Cr₄Ac₃LaO₁₂ (Pm) by r2SCAN+U → electrons per atom (filled shells, La 5d) 1.1, band centre from the valence band top (filled shells, La 5d) -3.45 eV, electrons per atom (filled shells, La 4f) 0.2, band centre from the valence band top (filled shells, La 4f) -2.52 eV, electrons per atom (filled shells, Cr 3d) 4.1, band centre from the valence band top (filled shells, Cr 3d) -2.31 eV
In₂Pt₄Y₃ (C2/m) by r²SCAN → electrons per atom (filled shells, In 5p) 2.3, band centre from the Fermi level (filled shells, In 5p) -3.16 eV